First-principles data

When a Zn atom (neighbours O at 1.92, 1.95 and 2.02 Å; nearest metal In at 2.84 Å; 1.87 Å from the defect) at an O vacancy (charge +1; the missing O was bonded to 3 In and 1 Zn; nearest metals In at 1.8 Å, Zn at 1.9 Å, In at 2.5 Å, In at 2.6 Å and Ga at 3.5 Å) in InGaZnO4 in the amorphous state is calculated with LAK on r2SCAN geometries (remark: not checked against measurements; a learned potential made the glass; the isotropic part lacks core polarization; this form is never the stable one in HSE06), the contact hyperfine coupling to the Zn-67 nucleus is 102 MHz, the smallest-magnitude ⁶⁷Zn A-tensor principal component is 89.0 MHz, the principal ⁶⁷Zn hyperfine coupling constant of intermediate magnitude is 96.0 MHz and the principal value of A(⁶⁷Zn) with the largest magnitude is 121 MHz.